crystal & symmetry & functional & remark & E$_{form}$ [eV atom⁻¹] \\
\hline
orthorhombic MoO$_{9}$W$_{2}$ & Cmmm & LAK & doubtful: it includes the strain energy of another functional's geometry & -2.25 \\